DFT results

crystal	symmetry	case	method	remark	result
LaRu2Si2	I4/mmm, no. 139	same cell size and shape as LaNi2Si2	PW91	-	electronic density of states near the Fermi level (within about 0.2 eV) 0.469 states/eV per atom
ordered Mg0.5Zn0.5Se	P3m1, no. 156	-	DFT (PBEsol)	-	volume 24.2 Å³ per atom
NiIr3	P4/mmm	-	PET-OMat-S (machine-learned potential)	without LO-TO splitting	maximum zone-center phonon frequency (no LO-TO splitting) 243 cm^-1
2H-CSi	P63mc, no. 186	under biaxial strain of -0.8% in the (0001) plane	PBE+D3(BJ)	-	E_strained − E_unstrained 2.501 meV per atom; average in-plane stress (tensile positive) -4.859 GPa